Computed values

| Compound | Symmetry | Method | Result |
|---|---|---|---|
| copper metagermanate | No. 12 | HSE06 | calculated layer band gap 3.99 eV |
| HfTeSe | No. 12 | r2SCAN+rVV10 | calculated layer band gap 0.22 eV; calculated layer least direct gap 0.38 eV; calculated layer band gap with spin-orbit coupling 0.10 eV |
| nickel palladium tantalum telluride NiPdTaTe3 | No. 11 | r2SCAN+rVV10 | calculated layer band gap 0.00 eV |
| GaTeI | No. 31 | HSE06 | calculated layer band gap 2.54 eV |